Task: estimate the Boltzmann transport at a constant relaxation time (r²SCAN's bands fitted to HSE06's, with spin-orbit coupling) result for Ga<sub>2</sub>ZnSiN<sub>4</sub> [No. 82] (temperature: 300, bands: hse06, doping: 19).
Answer: Seebeck coefficient with 10¹⁹ holes per cm³ at 300 K from the bands alone 471 μV/K, conductivity mass with 10¹⁹ holes per cm³ at 300 K 1.20 mₑ, complexity factor with 10¹⁹ holes per cm³ at 300 K 5.8, peak power factor with holes at 300 K for 10 fs 24.8 μW/(cm K²), peak power factor with holes at 300 K for 10 fs along the best axis 31.2 μW/(cm K²) and ratio of the best axis's peak power factor with holes at 300 K to the worst axis's at that doping 2.5

Q: What does Boltzmann transport at a constant relaxation time (r²SCAN's bands fitted to HSE06's, with spin-orbit coupling) give for Y<sub>2</sub>TeSe<sub>2</sub> [No. 71] (temperature: 300, bands: hse06, doping: 19)?
A: The Seebeck coefficient with 10¹⁹ holes per cm³ at 300 K from the bands alone is 219 μV/K, the conductivity mass with 10¹⁹ holes per cm³ at 300 K is 0.43 mₑ, the complexity factor with 10¹⁹ holes per cm³ at 300 K is 1.3, the peak power factor with holes at 300 K for 10 fs is 11.5 μW/(cm K²), the peak power factor with holes at 300 K for 10 fs along the best axis is 18.9 μW/(cm K²) and the ratio of the best axis's peak power factor with holes at 300 K to the worst axis's at that doping is 4.4.